Calculated properties

- Li4CuZnO4 (Pmm2): r2SCAN computed smallest direct gap 0.20 eV
- 6H-SrMnO3 (P63/mmc): r2SCAN+U mass density 5.56 g cm⁻³, decomposition energy ΔEd (compound minus competing phases) 7 meV atom⁻¹
- Zr2Ti2MoCu (P4/mmm): r2SCAN E_f -0.05 eV atom⁻¹
- Nb3B4As (P-6m2): r2SCAN E_f -0.76 eV atom⁻¹
- Mg3Br4Cl2 (C2/m): HSE06 computed smallest direct gap 5.96 eV
- KFeBr4 (I41/a): r2SCAN+rVV10 volume 32.7 A^3/atom
- Cs2LaIO6 (R-3m): r2SCAN+rVV10 volume 18.3 A^3/atom
- LiBiTe2 (R-3m): r2SCAN high-frequency dielectric constant ε∞ (r2SCAN) 14.35
- Ta3Ni4Be3Si2 (C2/m): r2SCAN magnetic moment 0.00 μB per atom
- BaCo2O4 (I-4): r2SCAN+U volume 16.2 A^3/atom
- Zr4IrSi4 (C2/m), compare: mixture: RPBE RPBE band gap 0.00 eV
- WMo2Se6 (Cmcm): HSE06 computed band-gap energy 1.47 eV
- Be3N2 (R-3m): r2SCAN E_f -1.04 eV atom⁻¹; vs measured: Be3N2 (Ia-3): formation enthalpy -569 kJ/mol (298 K)
- CsRb5O3 (Amm2): r2SCAN volume 24.7 A^3/atom
- LaGe3 (P63/mmc), no spin: PBE E_f -0.50 eV atom⁻¹
- SrCaSi2P4 (I-4): r2SCAN+rVV10 shear modulus μ 19 GPa, E-modulus 51 GPa
- Ba2CoH5 (I4mm): r2SCAN mass density 4.60 g cm⁻³, decomposition energy ΔEd (compound minus competing phases) 47 meV atom⁻¹, cohesive energy 3.06 eV atom⁻¹, Fermi-level density of states 0.07 per eV per atom
- Y2PtAs (Cmcm): r2SCAN computed band-gap energy 0.00 eV
- ErCl3 (Cmcm): r2SCAN (remark: 4f moments left out) magnetic moment 0.00 μB per atom
- Pr2Fe2O3Se2 (I4/mmm): r2SCAN volume 17.1 A^3/atom
- Ag5Au3Hg4P8 (Pmm2): r2SCAN+rVV10 B0 73 GPa
- Li2CaBeN2 (P-421m): r2SCAN computed smallest direct gap 2.85 eV
- MnVO4 (Imma): r2SCAN+U site magnetic moment (max.) 3.28 μB, μ0M 0.00 T, lowest energy among non-FM spin configurations, referenced to FM -36 meV per magnetic atom
- CrV3AsSe3 (P3m1): r2SCAN site magnetic moment (max.) 2.89 μB, μ0M 0.00 T, lowest energy among non-FM spin configurations, referenced to FM -170.3 meV per magnetic atom